Computed values

When neutral antisite tungsten on the tantalum sublattice in TaW5Mo2 (Pbam) (pure-element reservoirs, 32-atom supercell) is calculated with r2SCAN+SOC (remark: doubtful: it includes the strain energy of another functional's geometry), the formation energy E_f is 0.48 eV.